{"formula": "Nb2VO3", "sg": "P4/mmm", "xc": "r²SCAN", "shear modulus [GPa]": 141, "Young's modulus [GPa]": 354}
{"formula": "LiYb6Cu22", "sg": "Fm-3m", "xc": "r²SCAN", "shear modulus [GPa]": 34, "Young's modulus [GPa]": 89}